Compound; Symmetry; Case; Theory; Substitutional energy [eV]
ordered Ti5Ge1.5Si1.5; Amm2, orthorhombic; substitutional Sb on the Si site (SbSi) (site 2 of 2), 1 out of 6; PBEsol; 0.86
BaCa2Mg; C2/m, monoclinic; substitutional La on the Ba site (LaBa), 1 out of 8; PBEsol; 0.09